scandium arsenate (ScAsO4) in Cmmm, no. 65
functional: GGA-PBEsol
remark: without LO-TO splitting
highest zone-center phonon frequency: 783 cm⁻¹

Co2PdSi2 in P4/mbm, no. 127
functional: r²SCAN
density of states within about 0.2 eV of the Fermi level: 0.512 states/eV per atom

MoSTe in Cm, no. 8, -3% uniaxial strain along [010]
functional: PET-OMat-S+D3(BJ) (machine-learned potential)
energy relative to the unstrained cell: 9.264 meV/atom
uniaxial stress, positive in tension: -4.895 GPa

ScCu2Si2 in Fmmm, no. 69
functional: LAK
density of states within about 0.4 eV of the Fermi level: 0.223 states/eV per atom

MgBe2Zn2S5 in R3m, no. 160
functional: GGA-PBEsol
lowest optical phonon at the zone centre (negative if imaginary): 45.80 cm⁻¹
mean electronic relative permittivity: 5.388
mean lattice thermal conductivity at 300 K: 15.72 W/(m K)
lattice thermal conductivity across the c axis at 300 K: 20.04 W/(m K)
mean lattice thermal conductivity at 300 K with a single isotope of each element: 16.46 W/(m K)
long-wavelength refractive index (mean over directions): 2.321

Mg4PdAl in I422
functional: r²SCAN
lowest optical phonon at the zone centre (negative if imaginary): 114.9 cm⁻¹

MoO2 in P42/mnm, on the lattice of VO2
functional: GGA-PBEsol
density of states within about 0.2 eV of the Fermi level: 0.517 states/eV per atom

NbTa2Mo3 in Amm2, no. 38
functional: HSE
theoretical band gap: 0.0 eV

TaSiCSn in R3m, no. 160
functional: HSE
density of states within about 0.2 eV of the Fermi level: 0.514 states/eV per atom
mean Fermi velocity: 4.412 10⁵ m/s

tungstenite (tungsten disulphide) in P63/mmc, no. 194, +2.4% shear strain between [0001] and [11-20]
functional: PBEsol on HSE06 bands+SOC
electron mobility at 300 K (mean over directions): 216.2 cm²/(V s)
hole mobility at 300 K (mean over directions): 886.3 cm²/(V s)

Y2Ga2AlN5 in R-3m, no. 166
functional: PET-OMat-S (machine-learned potential)
elastic constant C44: 83.07 GPa
Poisson's ratio (Hill average): 0.309
longitudinal speed of sound in a polycrystal: 6.715 km/s
transverse speed of sound in a polycrystal: 3.528 km/s
elastic Debye temperature: 520.9 K

L12 Pt3Pb in Pm-3m
functional: GGA-PBEsol
density of states within about 0.2 eV of the Fermi level: 0.303 states/eV per atom
mean Fermi velocity: 2.964 10⁵ m/s

HfZn5 in Cmmm, no. 65
functional: r²SCAN
lowest optical phonon at the zone centre (negative if imaginary): 91.74 cm⁻¹

Pb2Zn2Se3Te in Cm, no. 8
functional: HSEsol
remark: doubtful
mean electron effective mass: 0.24 electron masses

Cd2OSe in Fdd2, on the lattice of Mn2OSe
functional: HSE
theoretical smallest direct gap: 1.319 eV

3R-indium monoselenide, at 2 GPa
functional: MGGAC
theoretical band gap: 1.6 eV
lab value: InSe (γ, R3m) at ambient pressure: band gap = 1.25 eV (single crystal, 298 K, PL peak energy, exfoliated multilayer flake about 20 nm thick, photoluminescence)

Fr2AgBiBr3Cl3 in Fmm2, no. 42
functional: PET-MAD-S 1.6 (machine-learned potential)
shear modulus (Hill average): 10.29 GPa
Young's modulus (Hill average): 27.41 GPa
highest zone-centre vibration of the computed cell: 236.5 cm⁻¹
Poisson's ratio (Hill average): 0.332
longitudinal speed of sound in a polycrystal: 2.747 km/s
transverse speed of sound in a polycrystal: 1.377 km/s

Ba3SrTa2O9 in P-3m1, -1.2% biaxial strain in the (10-10) plane
functional: HISS
remark: without LO-TO splitting
highest zone-center phonon frequency: 883 cm⁻¹

Hf2NbZn in P4/mmm, no. 123
functional: LDA
density of states within about 0.2 eV of the Fermi level: 1.031 states/eV per atom
mean Fermi velocity: 3.681 10⁵ m/s

TiTa3C2P2 in P3m1, no. 156
functional: HSE
volume: 13 Å³ per atom

V3GaO6 in R3, no. 146
functional: GGA-PBEsol
elastic constant C13: 183.9 GPa
elastic constant C33: 319.4 GPa
elastic constant C44: 76.64 GPa
largest spin moment on one atom: 1.605 μB
Poisson's ratio (Hill average): 0.393
longitudinal speed of sound in a polycrystal: 7.494 km/s

TiIrRhIn in I-4m2, no. 119, +0.5% biaxial strain in the (001) plane
functional: r²SCAN
density of states within about 0.2 eV of the Fermi level: 0.287 states/eV per atom
mean Fermi velocity: 6.379 10⁵ m/s
energy relative to the unstrained cell: 0.636 meV/atom
mean in-plane stress, positive in tension: 1.405 GPa

CdIn2SiAsP3 in Cm, no. 8
functional: r2SCAN+rVV10
mean electron effective mass: 0.12 electron masses

MoCuNi2 in I4/mmm, no. 139
functional: r²SCAN
volume: 12 Å³ per atom